## BiInO4 (Cmmm, No. 65), point defect F(i)
r2SCAN meta-GGA results
remark: with one O atom pushed out of its site
lattice volume expansion due to a single fluorine interstitial: 13.7 Å^3

## InIr2O6 (P21/m, No. 11), point defect F(i)
r2SCAN meta-GGA results
lattice volume expansion due to a single fluorine interstitial: 6.5 Å^3
change in total magnetic moment of the cell on adding one F atom: 0.62 μB